Calculated properties

Q: What does r2SCAN+rVV10 give for Cs₂NaTl₃I₆ (space group C2/m)?
A: The mean Bader charge (Cs) is 0.80 e, the mean Bader charge (Na) is 0.88 e, the mean Bader charge (Tl) is 0.60 e and the mean Bader charge (I) is -0.71 e.

Q: What does r2SCAN+U give for Tl₂WF₆ (space group P2₁/c)?
A: The mean Bader charge (Tl) is 0.91 e, the mean Bader charge (W) is 2.72 e and the mean Bader charge (F) is -0.76 e.